{"formula": "In2Ga3P2As3", "sg": "Cm", "xc": "LAK", "remark": "doubtful: it includes the strain energy of another functional's geometry", "E_mix (ref. Ga5P2As3 and In5P2As3, both Imm2) [meV/atom]": 20.31}